{"formula": "CoAuSi2", "sg": "Pmn21", "xc": "DFT (PBE)", "volume [Å³ per atom]": 14.3}
{"formula": "AuAg9In2", "sg": "Cmmm", "case": "+1.6% uniaxial strain along [100]", "xc": "DFT (r2SCAN)", "lattice constant a [Å]": 5.922, "lattice constant b [Å]": 17.64, "lattice constant c [Å]": 4.167, "density [g/cm³]": 10.66, "mean distance to the nearest neighbour [Å]": 2.915, "shortest distance from In to its first shell of neighbours [Å]": 2.911}
{"formula": "ScYAl4N6", "sg": "Cm", "xc": "rev-vdW-DF2", "mean electron mass [electron masses]": 0.80}
{"formula": "trigonal CdMgS2", "sg": "P3m1", "xc": "PET-MAD-S 1.6 (machine-learned potential)", "volume [Å³ per atom]": 24.0}
{"formula": "monoclinic Al3YO6", "sg": "C2/m", "case": "biaxially strained by -1.5% in the (001) plane", "xc": "DFT (PBE)", "energy relative to the unstrained cell [meV/atom]": 5.799, "mean in-plane stress, positive in tension [GPa]": -5.112}
{"formula": "ScYAlN3", "sg": "P3m1", "xc": "MACE-MPA-0 (machine-learned potential)", "bulk modulus [GPa]": 181}
{"formula": "orthorhombic NbTaP2", "sg": "Imm2", "xc": "MACE-MPA-0 (machine-learned potential)", "shear modulus (Hill average) [GPa]": 122.3, "Young's modulus (Hill average) [GPa]": 306.5, "Poisson's ratio (Hill average)": 0.253, "longitudinal speed of sound in a polycrystal [km/s]": 6.412, "transverse speed of sound in a polycrystal [km/s]": 3.687, "elastic Debye temperature [K]": 489.0}
{"formula": "CuAu-ordered GaInSb2", "sg": "P-4m2", "xc": "DFT (PBEsol)", "energy of formation [eV per atom]": -0.08}
{"formula": "trigonal Zr3S4Se2", "sg": "P-3m1", "xc": "rVV10", "volume [Å³ per atom]": 24.0}
{"formula": "cubic InZn2Hg", "sg": "F-43m", "xc": "DFT (PBE)", "density of states within about 0.2 eV of the Fermi level [states/eV per atom]": 0.364, "mean Fermi velocity [10⁵ m/s]": 15.37}
{"formula": "monoclinic AlGa5N6", "sg": "Cm", "xc": "PBEsol+D3(BJ)", "remark": "doubtful: it includes the strain energy of another functional's geometry", "energy of formation [eV per atom]": -0.74}
{"formula": "Ga2PAs", "sg": "Cm", "xc": "WC", "volume [Å³ per atom]": 21.8}